DFT results

Q: What does r²SCAN give for Ta2Ir5Si [P-4m2, No. 115]?
A: The density is 17.94 g/cm³, the energy above competing phases is 89 meV/atom, the cohesive energy is 7.72 eV/atom and the states at Fermi level is 0.31 per eV per atom.

Q: What does r²SCAN give for FeCo4Ge [C2/m, No. 12]?
A: The density is 8.78 g/cm³, the energy above competing phases is 89 meV/atom, the cohesive energy is 4.62 eV/atom and the states at Fermi level is 0.72 per eV per atom.

Task: estimate the r²SCAN result for BaClF5 [P2_1/m, No. 11].
Answer: density 4.11 g/cm³ and cohesive energy 3.27 eV/atom

Task: estimate the r²SCAN+rVV10 result for SiSO4 [P21].
Answer: density 2.18 g/cm³, energy above competing phases 36 meV/atom and cohesive energy 5.25 eV/atom

Task: estimate the r²SCAN+U+rVV10 result for Ga2CrO5 [P2/m, No. 10].
Answer: density 5.36 g/cm³, energy above competing phases 32 meV/atom and states at Fermi level 0.06 per eV per atom

Q: What does r²SCAN give for SrCoSc2S6 [P6_3/mcm, No. 193]?
A: The density is 2.91 g/cm³, the energy above competing phases is 162 meV/atom and the cohesive energy is 4.82 eV/atom.

Q: What does r²SCAN give for Ta2NiC2 [I4/mmm, No. 139]?
A: The density is 13.05 g/cm³, the energy above competing phases is -35 meV/atom, the cohesive energy is 7.74 eV/atom and the states at Fermi level is 0.27 per eV per atom.

Q: What does r²SCAN+U+rVV10 give for Cu3FeGa2Rh2O9 [P-6m2]?
A: The density is 6.41 g/cm³ and the energy above competing phases is 54 meV/atom.

Q: What does r²SCAN give for V2Mo2C3 [C2/m, No. 12]?
A: The density is 7.40 g/cm³, the energy above competing phases is 63 meV/atom, the cohesive energy is 6.56 eV/atom and the states at Fermi level is 0.50 per eV per atom.

Task: estimate the r²SCAN result for YAuRu2O6 [P1, No. 1].
Answer: density 7.45 g/cm³, energy above competing phases 93 meV/atom, cohesive energy 5.36 eV/atom and states at Fermi level 0.17 per eV per atom

Task: estimate the r²SCAN+rVV10 result for Cu3InAlBi3 [P-1, No. 2] (spin polarisation off).
Answer: density 8.52 g/cm³, cohesive energy 3.37 eV/atom and states at Fermi level 0.254 per eV per atom

Task: estimate the r²SCAN+rVV10 result for CaLaCuMnO6 [Pc, No. 7].
Answer: density 5.98 g/cm³, energy above competing phases 31 meV/atom and cohesive energy 5.60 eV/atom